| compound | symmetry | case | functional | remark | result |
|---|---|---|---|---|---|
| SnGeSi | Cm | +1.6% biaxial strain in the (001) plane | PBE | - | E_strained − E_unstrained 4.433 meV atom⁻¹; ⟨σ_∥⟩ (tension positive) 1.722 GPa |
| tetragonal Fe2CoAl | P4/mmm | +4.5% [110]/[001] shear strain | MACE-MPA-0 (machine-learned potential) | doubtful: it relaxed to a cell whose proportions differ from the given one's by over 8% | E_strained − E_unstrained 10.38 meV atom⁻¹; shear stress component 6.181 GPa |
| Y-123 (YBa2Cu3O7) | - | uniaxial strain ∥ [100]: +2%, transverse dimensions constant | PET-MAD-S 1.6 (machine-learned potential) | - | E_strained − E_unstrained 3.928 meV atom⁻¹; uniaxial stress σ (positive in tension) 4.585 GPa |
| tetragonal Mn3FeNi12 | P4/mmm | under biaxial strain of +4.5% in the (001) plane | MEAM (force field) | - | E_strained − E_unstrained 28.20 meV atom⁻¹; ⟨σ_∥⟩ (tension positive) 8.429 GPa |
| orthorhombic Mn2Fe3Co3 | Pmm2 | +3.6% strain applied along the [100] axis | MACE-MPA-0 (machine-learned potential) | - | E_strained − E_unstrained -4.569 meV atom⁻¹; uniaxial stress σ (positive in tension) -3.387 GPa |
| hexagonal tungsten disilicide | - | under biaxial strain of +1.6% in the (0001) plane | PW91 | - | E_strained − E_unstrained 7.952 meV atom⁻¹; ⟨σ_∥⟩ (tension positive) 5.636 GPa |
| monoclinic PtPdTe2Se2 | Pm | +1.2% strain applied along the [010] axis | MACE-MPA-0 (machine-learned potential) | - | E_strained − E_unstrained 0.830 meV atom⁻¹; uniaxial stress σ (positive in tension) 0.954 GPa |
| monoclinic GaAlAs2 | Cm | +0.75% strain applied along the [100] axis | CHGNet 0.3.0 (machine-learned potential) | - | E_strained − E_unstrained 0.136 meV atom⁻¹; uniaxial stress σ (positive in tension) 0.260 GPa |
| rhombohedral HfTa4W2C7 | R3m | under biaxial strain of -1.5% in the (0001) plane | PET-OMat-S (machine-learned potential) | - | E_strained − E_unstrained 8.591 meV atom⁻¹; ⟨σ_∥⟩ (tension positive) -8.153 GPa |
| monoclinic titanium orthosilicate | C2 | (100) in-plane biaxial strain of +1.5%, no out-of-plane cell relaxation | MACE-MPA-0 (machine-learned potential) | - | E_strained − E_unstrained 2.765 meV atom⁻¹; ⟨σ_∥⟩ (tension positive) 0.316 GPa |
| hexagonal molybdenum phosphide | P-6m2 | under biaxial strain of -1% in the (0001) plane | PET-MAD-S 1.6 (machine-learned potential) | - | E_strained − E_unstrained 3.057 meV atom⁻¹; ⟨σ_∥⟩ (tension positive) -3.429 GPa |
| rhombohedral TiNb3Ru8Al4 | R-3m | under biaxial strain of +1.2% in the (0001) plane | PET-OMat-S (machine-learned potential) | - | E_strained − E_unstrained 4.877 meV atom⁻¹; ⟨σ_∥⟩ (tension positive) 4.379 GPa |